{"compound": "isolated GaN(0001) slab of 3 cation planes built from the P6_3mc wurtzite phase", "system": "2×2 cell, with 1 × (N³⁻ added on the positive face and N³⁻ taken off on the negative face) per 35 Å² cell", "method": "r²SCAN+rVV10", "remark": "not checked against measurements", "average bond length d_avg in cation layer 1 counted from the face on the positive side of the polarization [Å]": 1.965, "average bond length d_avg in cation layer 2 counted from the face on the positive side of the polarization [Å]": 1.949, "average bond length d_avg in cation layer 3 counted from the face on the positive side of the polarization [Å]": 1.885}
{"compound": "a free-standing (-101) film of 8 cation layers cut from monoclinic (P21/c) Hf0.5Zr0.5O2", "system": "Hf and Zr in alternate planes, with 1 H2O taken up on each face per 35 Å² cell", "method": "r²SCAN+rVV10", "remark": "not checked against measurements", "average bond length in cation layer 1 from the surface (averaged over both surfaces) [Å]": 2.094, "average bond length in cation layer 2 from the surface (averaged over both surfaces) [Å]": 2.134, "average bond length in cation layer 3 from the surface (averaged over both surfaces) [Å]": 2.135, "average bond length in cation layer 4 from the surface (averaged over both surfaces) [Å]": 2.134}
{"compound": "unsupported (111) nanosheet comprising 3 cationic layers of m-HfO2 (P21/c)", "system": "clean surface", "method": "r²SCAN+rVV10", "remark": "not checked against measurements", "average bond length in cation layer 1 from the surface (averaged over both surfaces) [Å]": 2.099, "average bond length in cation layer 2 from the surface (averaged over both surfaces) [Å]": 2.119}
{"compound": "freestanding (111)-oriented ZrO2 thin film 3 cation layers thick, cut from the ferroelectric orthorhombic Pca2_1 phase", "system": "without surface passivation, polar axis along [001]", "method": "r²SCAN+rVV10", "remark": "not checked against measurements", "average bond length d_avg in cation layer 1 counted from the face on the positive side of the polarization [Å]": 2.113, "average bond length d_avg in cation layer 2 counted from the face on the positive side of the polarization [Å]": 2.139, "average bond length d_avg in cation layer 3 counted from the face on the positive side of the polarization [Å]": 2.123}
{"compound": "2-cation-layer unsupported (112) slab of anatase TiO2 (space group I41/amd)", "system": "clean surface", "method": "r²SCAN+rVV10", "remark": "not checked against measurements; the film left that phase as it relaxed, and what it became depends on the search", "average bond length in cation layer 1 from the surface (averaged over both surfaces) [Å]": 1.846}
{"compound": "a free-standing (11-20) film of 6 cation layers cut from α (corundum, R-3c) Al2O3", "system": "indexed on a 4.8 × 4.8 × 13.0 Å cell, with 1 × (O added as a peroxide) on each face per 36 Å² cell", "method": "r²SCAN+rVV10", "remark": "not checked against measurements", "average bond length in cation layer 1 from the surface (averaged over both surfaces) [Å]": 1.868, "average bond length in cation layer 2 from the surface (averaged over both surfaces) [Å]": 1.896, "average bond length in cation layer 3 from the surface (averaged over both surfaces) [Å]": 1.900}
{"compound": "free-standing (100) film of 5 cation layers cut from body-centred tetragonal (P42/mnm) ZnO", "system": "clean slab, indexed to a 5.5 × 5.5 × 3.3 Å bulk cell", "method": "r²SCAN+rVV10", "remark": "not checked against measurements", "average bond length in cation layer 1 from the surface (averaged over both surfaces) [Å]": 1.918, "average bond length in cation layer 2 from the surface (averaged over both surfaces) [Å]": 1.962, "average bond length in cation layer 3 from the surface (averaged over both surfaces) [Å]": 1.965}
{"compound": "isolated AlN(10-10) slab of 4 cation planes built from the P6_3mc wurtzite phase", "system": "clean surface", "method": "r²SCAN+rVV10", "remark": "not checked against measurements", "average bond length in cation layer 1 from the surface (averaged over both surfaces) [Å]": 1.840, "average bond length in cation layer 2 from the surface (averaged over both surfaces) [Å]": 1.887}